| compound | symmetry | system | method | ¹¹B nuclear quadrupole coupling eQV_zz/h [MHz] | Voronoi spin population of the atom [electrons] |
|---|---|---|---|---|---|
| h-boron nitride | P63/mmc | carbon-carbon pair (CB–CN), at the measured lattice, charge -1, spin 1/2, about C2v symmetry, nucleus: B with 3 N at 1.44 to 1.46 Å, 4.35 Å from the atom with the most spin | r²SCAN on HSE06 geometries | 3.62 | 0.015 |